Calculated properties

* Al4P3As (Cm), (010) surface, 9.8 Å film: rev-vdW-DF2 electron affinity (EA) 4.8 eV
* TiO2(B) (C2/m), (100) surface, 17.5 Å film: vdW-DF-cx (remark: doubtful: a label or description may not fit the structure that was computed) electron affinity (EA) 4.2 eV; vs observed: TiO2 (rutile, P42/mnm): electron affinity = 4 eV (single crystal, vacuum-reduced n-type, derived using Au work function 4.9 eV, Au Schottky barrier height)
* cubic potassium hexafluorosilicate, (1 1 0) surface plane, 11.4 Å slab: HSE06@PBE electron affinity (EA) 1.1 eV
* boron nitride (BN) (P-6m2, hexagonal), two-dimensional crystal, thickness of 3 layers: DFT (PBE) electron affinity (EA) 1.4 eV; vs observed: BN (cubic, F-43m): electron affinity = -0.3 eV
* ZrSiN2O (Cc, monoclinic), (0 1 0) surface plane, 11.5 Å slab: HSE06 hybrid DFT electron affinity (EA) 3.1 eV
* rock-salt sodium chloride (Fm-3m, cubic), (1 1 0) surface plane, 7.9 Å slab: r²SCAN+D3(BJ) electron affinity (EA) 1.5 eV; vs observed: NaCl (Fm-3m): electron affinity = 0.5 eV
* Sn2NBr (Pmn21, orthorhombic), two-dimensional crystal, layer number N = 1: PBE+D3(BJ) electron affinity (EA) 4.8 eV
* hexagonal-diamond germanium (P63/mmc, hexagonal), (10-10) surface plane, slab thickness 17.3 Å, H-passivated: WC electron affinity (EA) 3.6 eV
* SnGeS2Se2 (P2/m, monoclinic), two-dimensional crystal, thickness of 2 layers: PBE+D3(BJ) electron affinity (EA) 5.5 eV
* GaAl3PSb3 (Cm), (010) surface, 4.2 Å film: PW91 electron affinity (EA) 3.5 eV
* 3R-MoSSe, two-dimensional crystal, thickness of 2 layers: DFT (PBE) (remark: doubtful) electron affinity (EA) 3.6 eV
* Al2GaPAs2 (Imm2), (100) surface, 5.9 Å film: DFT (PBEsol) electron affinity (EA) 5.1 eV
* alpha-quartz silica, (0001) surface plane, 5.5 Å slab: DFT (PBE) electron affinity (EA) 5.0 eV; vs observed: SiO2 (phase not stated): electron affinity = 0.9 eV
* lautite (CuAsS), (0 1 0) surface plane, 5.7 Å slab: DFT (PBE) electron affinity (EA) 4.0 eV
* Sn3Si (R3m, rhombohedral), (11-20) surface plane, slab thickness 9.0 Å, H-passivated: DFT (PBE) electron affinity (EA) 3.8 eV
* 1T-SnSe2 (P-3m1), sheet, 2 layers: HSE06@PBE electron affinity (EA) 5.1 eV; vs observed: SnSe2 (P-3m1): electron affinity = 5.18 eV (n-type)